Calculated properties

LDA gives a film with its surfaces parallel to the (001) planes of MoSi2 (about 8 Å thick, with Ge for the outermost Si) a N(E) within ~0.2 eV of EF of 0.579 states/eV per atom.

rev-vdW-DF2 predicts that Ca3Ag2Zn in P4/mmm, No. 123 has a N(E) within ~0.2 eV of EF of 0.784 states/eV per atom.

HSE06 predicts that the (001) surface of Y3Co in Pnma (15.4 Å film) has a N(E) within ~0.2 eV of EF of 0.883 states/eV per atom.

r2SCAN+SOC predicts that a sheet of MnFeS2 in P-4m2 (1 layer) has a N(E) within ~0.2 eV of EF of 0.900 states/eV per atom, a largest single-site spin moment (m_max) of 3.663 μB and a maximum magnitude of the site-projected orbital moment of 0.057 μB.

HISS predicts that the (100) surface of PtCu2Al in I-4m2 (5.6 Å film) (remark: doubtful) has a N(E) within ~0.2 eV of EF of 0.238 states/eV per atom.

HSE06 predicts that a film with its surfaces parallel to the (010) planes of Sc6Au5Ag (about 7 Å thick ({110} on the underlying cubic axes)) has a N(E) within ~0.2 eV of EF of 0.718 states/eV per atom.

r2SCAN predicts that a (001) slab of MnAlSi in P4/nmm, No. 129 (11.4 Å film) has a N(E) within ~0.2 eV of EF of 0.306 states/eV per atom, a spin polarization around the Fermi energy of 19.72 % and a largest single-site spin moment (m_max) of 2.051 μB.

HSE06 gives YScCu2Ga2 in P-3m1, No. 164 a N(E) within ~0.2 eV of EF of 0.310 states/eV per atom.